The (210) surface plane of Na3AgGeTe4 (P-43n) was studied in r2SCAN+rVV10, where its γ_surf equals 0.3 J/m^2.